First-principles data

| Formula | Symmetry | Case | experiment | Theory | Result |
|---|---|---|---|---|---|
| ZrWS2Te2 | P3m1 | under 2 GPa pressure | - | rVV10 | mean density of states in a window of roughly ±0.2 eV centred on EF 0.478 states/eV per atom |
| 4H-SiC | - | ε = +2.4% along [11-20], all other strain components zero | unstrained SiC (cubic, F-43m): smallest direct gap = 6.0 eV (300 K) | HSE06 | calculated direct band gap 4.391 eV |
| TiWIr6 | P4/mmm | - | - | PBEsol | mean density of states in a window of roughly ±0.2 eV centred on EF 0.367 states/eV per atom; Voigt–Reuss–Hill shear modulus 236.6 GPa; E_VRH 580.9 GPa; stiffness matrix element C11 705.0 GPa; stiffness matrix element C12 124.3 GPa; stiffness matrix element C13 235.7 GPa |
| In5P2As2Sb | Cm | - | - | PBEsol | formation energy from the elements -0.16 eV per atom |
| LaCoNiGa5 | Imm2 | - | - | BLYP | volume 18.5 A^3/atom |
| CaZn2PBr3 | Pm | - | - | GW (G₀W₀@HSE06) | calculated direct band gap 3.644 eV |
| Au4SiP | R-3m | - | - | PBEsol | bulk resistivity at room temperature 24.0 μΩ cm |
| Sc2AsTe | P63/mmc | -1% biaxial strain in the (0001) plane | - | TM | mean density of states in a window of roughly ±0.2 eV centred on EF 0.505 states/eV per atom; energy relative to the unstrained structure 2.056 meV atom⁻¹; mean in-plane stress σ∥ (positive = tensile) -1.335 GPa |